Within hybrid DFT (HSE06), MgIn₂IrO₆ in No. 146 is found to have a largest sphere-integrated Ir moment magnitude of 0.53 μ_B.

LiYbS2 in R-3m was studied in hybrid DFT (HSE06), where its largest sphere-integrated Yb moment magnitude equals 0.97 μ_B.

Within hybrid DFT (HSE06), Sc2N in I41/amd is found to have a largest sphere-integrated Sc moment magnitude of 0.18 μ_B.

Within hybrid DFT (HSE06), (NH₄)₂CuCl₄·2H₂O in No. 136 is found to have a largest sphere-integrated Cu moment magnitude of 0.75 μ_B.

Within hybrid DFT (HSE06), C9H13ClCuN2O3 in P21 is found to have a largest sphere-integrated Cu moment magnitude of 0.70 μ_B.

Within hybrid DFT (HSE06), MnSn₂F₁₁ in No. 5 is found to have a largest sphere-integrated Mn moment magnitude of 3.29 μ_B.

RbMgMnCl₆ in No. 5 was studied in hybrid DFT (HSE06), where its largest sphere-integrated Mn moment magnitude equals 3.75 μ_B.

Within hybrid DFT (HSE06), Li2MnGeBr6 in R3 is found to have a largest sphere-integrated Mn moment magnitude of 4.54 μ_B.

ErMn₂O₅ in No. 55 was studied in hybrid DFT (HSE06) (remark: 4f moments left out), where its largest sphere-integrated Mn moment magnitude equals 3.27 μ_B. When ErMn2O5 (phase not stated) is measured, the ordered moment is 3.6 μB (for Mn, 1.5 K, Mn3+ site, helical order, neutron diffraction).

Within hybrid DFT (HSE06), BaMn(BO3)2 in R-3 is found to have a largest sphere-integrated Mn moment magnitude of 2.65 μ_B.

Within hybrid DFT (HSE06), CuIrF6 in C2/c is found to have a largest sphere-integrated Cu moment magnitude of 0.83 μ_B and a largest sphere-integrated Ir moment magnitude of 0.54 μ_B.

Within hybrid DFT (HSE06), Cs₂MnSnBr₆ in No. 225 is found to have a largest sphere-integrated Mn moment magnitude of 4.52 μ_B.